HSE06 hybrid DFT predicts that rhombohedral ordered Sc0.5In0.5N in R-3m has a calculated bandgap of 3.06 eV.
SevenNet-0 (machine-learned potential) gives rhombohedral Ga2NP in R3m ((0001) biaxial strain, ε = -1.5%) a cell volume per atom of 16.2 Å3/atom.
r2SCAN meta-GGA gives Hg2Ga2S3Se in Cm a calculated bandgap of 0.00 eV.
GGA-PBEsol gives tetragonal Na2MgSiSe4 in I-42m (remark: without LO-TO splitting) a maximum zone-center phonon frequency (no LO-TO splitting) of 409 cm-1.
r2SCAN meta-GGA predicts that BaSrAg2PAs in Imm2 has a cell volume per atom of 25.6 Å3/atom.
GGA-PBEsol gives rhombohedral ordered Ga0.4Al0.6P in R3m (under 4 GPa) a lowest zone-centre optic mode frequency (negative when imaginary) of 61.79 cm-1, a direction-averaged optical dielectric constant of 9.061, a n_avg (long-wavelength limit, mean over directions) of 3.010 and a ne − no of -0.017.
r2SCAN meta-GGA gives trigonal ordered PbGe0.75Sn0.25 in P3m1 (remark: without LO-TO splitting) a maximum zone-center phonon frequency (no LO-TO splitting) of 206 cm-1.
In experiments on unstrained CdSe (sphalerite, F-43m), the band gap is 1.7 eV (300 K, direct). BLYP gives zinc-blende CdSe in F-43m ((110) biaxial strain, ε = -3%) a calculated min. direct gap of 0.324 eV.
Experiment gives unstrained BN (zincblende, F-43m) a refractive index of 2.117 (nominally at 540-590 nm). HSE06+BSE predicts that BN in F-43m (+1% biaxial strain in the (111) plane) has a n(589 nm) with excitonic effects of 2.258.
r2SCAN meta-GGA gives Mg4Nb2Pd3Au3 in I4/mmm a ΔEf of -0.48 eV per atom.
HSE06 hybrid DFT predicts that tetragonal ZrIr2Pd in P4/mmm (same cell size and shape as ZrIr2Ni) has a calculated bandgap of 0.00 eV.
r2SCAN meta-GGA predicts that rhombohedral MgLaPd2 in R-3m has a ΔEf of -0.76 eV per atom.
PET-MAD-S 1.6 (machine-learned potential) predicts that Na3WO3F3 in R3 (+2.4% uniaxial strain along [0001]) has a cell volume per atom of 13.3 Å3/atom.
r2SCAN meta-GGA gives tetragonal MoPt2Al in P4/mmm a calculated bandgap of 0.00 eV.
r2SCAN meta-GGA predicts that cubic TaZrWMo in F-43m (remark: without LO-TO splitting) has a maximum zone-center phonon frequency (no LO-TO splitting) of 221 cm-1.
HSE06 hybrid DFT predicts that tetragonal Co3Cu in I4/mmm (remark: without LO-TO splitting) has a maximum zone-center phonon frequency (no LO-TO splitting) of 257 cm-1.